Calculated properties

Compound; Case; Method; Remark; Energy of the heaped or upright form less the flat-lying form [eV]
a 4-atom Cu cluster on bare hexagonal La2O3(0001); unreacted with the surface; rev-vdW-DF2; the same calculation in r2SCAN+rVV10 missed its lab check; 0.20